DFT results

## interstitial H near the interface of amorphous ZrO2 on amorphous Al2O3, 3.3 Å into the amorphous ZrO2 from interface 1, bonded to 1 O at charge +1, bonded to 2 Zr at charge -1
TASK results
remark: one site in one model; one charge is only metastable; the glass itself may hold the carrier; the same calculation in HSE06 missed its lab check
(+1/0) charge transition level above the VBM of amorphous ZrO2: 5.25 eV

## interstitial H near the interface of amorphous ZrO2 on amorphous SiO2, 0.8 Å into the amorphous SiO2 from interface 1, bonded to 1 O at charge +1, bonded to 1 Zr at charge -1
TASK results
remark: one site in one model; a metastable level in HSE06; the H stays a proton, with its electrons on the stack's own atoms; not converged with the cell's size; its depth differs with its charge; the same calculation in HSE06 missed its lab check
(+1/0) charge transition level above the VBM of amorphous ZrO2: 4.49 eV